## Li-Ca-Bi compound Li4CaBi2 (R-3m), with the lattice vectors of Li4CaSb2
PBEsol results
remark: doubtful
total (electronic + ionic) dielectric constant: 22.4

## ZrCoNiSi2 (I-4m2)
PBEsol results
remark: without LO-TO splitting
highest optical phonon frequency at Γ: 496 cm-1

## C1 P1 Sc2 (R-3m)
PBEsol results
bulk modulus K: 126 GPa

## Al4 As1 Ga2 Sb5 (R3)
LDA results
computed band gap: 0.70 eV

## Al5 Bi2 In1 P4 (P3m1)
PBEsol results
density of states within about 0.4 eV of the Fermi energy: 0.217 states/eV per atom

## zirconium tungsten nitride (Zr2WN) (P63/mmc)
MS-PBEl results
volume: 15.9 Å3/atom

## Sr-Pt-Al compound SrPt2Al9 (P6/mmm), with the lattice vectors of SrCo2Al9
rMS-RPBEl results
density of states within about 0.4 eV of the Fermi energy: 0.352 states/eV per atom

## Zn2SSe (P3m1), -0.5% biaxial strain in the (0001) plane
r2SCAN results
energy difference ΔE with respect to the unstrained lattice: 0.615 meV per atom
mean biaxial stress (tension positive): -0.771 GPa

## silver indium aluminum selenide (Ag3InAl2Se6) (I-4)
LDA results
reciprocal of the direction-averaged inverse hole effective mass: 0.284 m₀

## Bi2 Se2 Sn1 Te2 (R3m), (0001)-plane biaxial strain: +1.6%, cell clamped out of plane
GFN1-xTB (tight binding) results
energy difference ΔE with respect to the unstrained lattice: 5.748 meV per atom
mean biaxial stress (tension positive): 2.033 GPa

## hafnium titanium germanide (HfTi3Ge2) (Fmm2)
PBEsol results
isotropic aggregate VP: 5.868 km/s
transverse sound velocity vt of the polycrystalline aggregate: 3.529 km/s
Debye temperature from elastic constants: 455.7 K

## Ge1 O4 Si1 (Cmmm), under 9 GPa pressure
PBEsol results
computed minimum direct band gap: 3.317 eV